According to DFT (r2SCAN), Sr2PdPt4In3 (space group P-4m2) has a K0 of 96 GPa. According to DFT (r2SCAN), Ca8AgZn2 (space group C2/m) has a K0 of 24 GPa.